Calculated properties

DFT (PBE) predicts that Ru4N3 (I4/mmm, no. 139) has a density of states within about 0.2 eV of the Fermi level of 1.085 states/eV per atom.
DFT (PBE) predicts that Nb3VCN3 (Pmm2, no. 25) has a density of states within about 0.2 eV of the Fermi level of 0.557 states/eV per atom.
DFT (LDA) predicts that Ta2Br (C2/m) (on the lattice of Ta2Cl) has a density of states within about 0.2 eV of the Fermi level of 0.669 states/eV per atom and a mean Fermi velocity of 4.198 10⁵ m/s.
DFT (PBE) predicts that CuInS2 (C2/m, no. 12) has a density of states within about 0.2 eV of the Fermi level of 0.291 states/eV per atom and a mean Fermi velocity of 3.870 10⁵ m/s.
PBE+D4 predicts that monoclinic BaBiO3 (C2/m, no. 12) (sheared by +2.25% between the [100] and [010] axes) has a density of states within about 0.2 eV of the Fermi level of 0.043 states/eV per atom, an energy relative to the unstrained cell of 0.932 meV/atom and a shear stress of 0.707 GPa.
DFT (r2SCAN) gives WPt (Pmma) (-1% biaxial strain in the (100) plane) a density of states within about 0.2 eV of the Fermi level of 0.571 states/eV per atom, a mean Fermi velocity of 4.468 10⁵ m/s, an energy relative to the unstrained cell of 6.417 meV/atom and a mean in-plane stress, positive in tension of -6.967 GPa.
SCAN predicts that Ba2MnNiO6 (P4/mmm) (+1% uniaxial strain along [110]) has a density of states within about 0.2 eV of the Fermi level of 0.695 states/eV per atom, a spin polarisation near the Fermi level of -65.86 % and a largest spin moment on one atom of 2.614 μB.
DFT (LDA) predicts that WMoCuAl5 (P4/mmm) (+0.75% shear strain between [110] and [001]) has a density of states within about 0.2 eV of the Fermi level of 0.119 states/eV per atom.
DFT (r2SCAN) gives TiN a density of states within about 0.2 eV of the Fermi level of 0.408 states/eV per atom and a mean Fermi velocity of 7.308 10⁵ m/s.
DFT (PBEsol) gives MoNbN (P3m1, no. 156) a density of states within about 0.2 eV of the Fermi level of 0.618 states/eV per atom and a mean Fermi velocity of 5.476 10⁵ m/s.
PBE+rVV10L predicts that YScFe4 (F-43m) has a density of states within about 0.2 eV of the Fermi level of 0.822 states/eV per atom, a spin polarisation near the Fermi level of 11.50 % and a largest spin moment on one atom of 1.651 μB.
DFT (PBEsol) predicts that Ca2CuO2Cl2 (I4/mmm, no. 139) has a density of states within about 0.2 eV of the Fermi level of 0.124 states/eV per atom.